Pt2CuAl (space group Pmmm), Ag substituting for Cu, 1 in 8 | r²SCAN+rVV10 | near-Fermi-level density of states (DOS, window half-width ≈ 0.4 eV) 0.235 states/eV per atom
Hf3Zr3NiSb2 (space group #157), neutral Ni on the Hf site, simulation box of 27 atoms | HSE06 hybrid DFT | near-Fermi-level density of states (DOS, window half-width ≈ 0.4 eV) 0.492 states/eV per atom